[DFT (r2SCAN)] Ca3Ni8Pt [R-3m]: density of states at the Fermi energy including spin-orbit interaction = 0.67 per eV per atom, cohesive energy per atom with spin-orbit coupling (SOC) = 4.24 eV atom⁻¹